Computed values

Q: What does HSE06 give for SrTa2O4 [Pbcm]?
A: The formation energy is -2.72 eV atom⁻¹.

Task: estimate the PBEsol result for Hf₃Sc₄O₁₂ [No. 2].
Answer: formation energy -3.59 eV atom⁻¹

Task: estimate the LDA result for Ni₄ZrSb₂ [No. 136].
Answer: formation energy -0.37 eV atom⁻¹

Task: estimate the r2SCAN result for Zn₄Ru₃Ni₉Ba₇CsGeAs₁₅ [No. 25].
Answer: formation energy -0.70 eV atom⁻¹

Q: What does r2SCAN give for Re5B6 [P63/mmc]?
A: The formation energy is -0.36 eV atom⁻¹.

Q: What does r2SCAN+rVV10 give for CsCdZn3Ga3Al2Te3Se9 [P1]?
A: The formation energy is -0.83 eV atom⁻¹.

Task: estimate the r2SCAN+U result for TaTi₅AlMnO₁₆ [No. 3].
Answer: formation energy -3.09 eV atom⁻¹

Task: estimate the r2SCAN+U result for Fe11Ti(PO4)8 [P-1].
Answer: formation energy -2.20 eV atom⁻¹

Task: estimate the r2SCAN+rVV10 result for sodium tetrasilicate [No. 14].
Answer: formation energy -2.82 eV atom⁻¹

Q: What does r2SCAN give for Al4RhF15 [R-3c]?
A: The formation energy is -3.44 eV atom⁻¹.

Task: estimate the r2SCAN0 result for In₈Sc₇AcF₄₈ [No. 2].
Answer: formation energy -3.65 eV atom⁻¹

Q: What does r2SCAN give for RhPtLiO₄ [No. 91]?
A: The formation energy is -1.14 eV atom⁻¹.

Task: estimate the r2SCAN result for AlAu₂Ru₂Ti₂ [No. 139].
Answer: formation energy -0.67 eV atom⁻¹

Task: estimate the r2SCAN result for calcium scandate [No. 227].
Answer: formation energy -3.67 eV atom⁻¹

Task: estimate the r2SCAN+rVV10 result for IrAc₂N₃ [No. 71].
Answer: formation energy -1.07 eV atom⁻¹

Q: What does r2SCAN+rVV10 give for alpha-germanium selenide [No. 62]?
A: The formation energy is -0.21 eV atom⁻¹.
As measured, it has a formation enthalpy of -50.3 kJ/mol (298.15 K).